{"formula": "Nb2ReB2", "sg": "P4/mbm", "xc": "DFT-PBEsol", "cell volume per atom [Å³ per atom]": 11.8}
{"formula": "Tl2CuCdInTe4", "sg": "Cm", "case": "no spin", "xc": "DFT-r2SCAN", "cell volume per atom [Å³ per atom]": 30.8}